DFT results

1. InSc2C MAX phase: r2SCAN magnetic moment 0.00 μB per atom
2. Cd2ZnBe7Te10 (space group C2): r2SCAN+rVV10 lattice thermal conductivity along a at 300 K by the Boltzmann equation in r2SCAN 8.96 W/(m K), lattice thermal conductivity along b at 300 K by the Boltzmann equation in r2SCAN 9.41 W/(m K), lattice thermal conductivity along c at 300 K by the Boltzmann equation in r2SCAN 9.15 W/(m K), free path beyond which half of the heat is carried at 300 K by the Boltzmann equation in r2SCAN 233.8 nm, mean lattice thermal conductivity with one isotope of each element at 300 K by the Boltzmann equation in r2SCAN 9.54 W/(m K), share of the heat-carrying phonons' scattering that is by four-phonon collisions at 300 K by the Boltzmann equation in r2SCAN 6.9 %
3. tetragonal VTi4C5 (space group I4/m), spin-orbit: if heavy: linear response in r2SCAN electron-phonon coupling λ in r2SCAN, with any correction for spin-orbit coupling 0.45
4. NaPbPd6O8 (space group Pm-3): r2SCAN shear modulus 52 GPa, Young's modulus 140 GPa
5. monoclinic HfBi2O4S (space group Pc): r2SCAN+rVV10 density-of-states mass of the electrons 0.41 mₑ, density-of-states mass of the holes 4.92 mₑ, electrons' least distance to the next band, among the states near their edge 0.17 eV, electron mass in the lightest direction 0.21 mₑ, electron mass in the heaviest direction 10.27 mₑ, distance from the electrons' edge to the other spin's 0.00 eV
6. tetragonal rubidium niobate (space group P4mm): r2SCAN with independent particles and HSE06's gap, at 589 nm birefringence at 589 nm, if that lies below the direct gap 0.155, refractive index at 589 nm, if that lies below the direct gap 2.25
7. cubic iron ditelluride (221) (space group Pa-3): r2SCAN surface energy 0.45 J/m²
8. BeAlSiO3N (space group P63/m): r2SCAN magnetic moment 0.00 μB per atom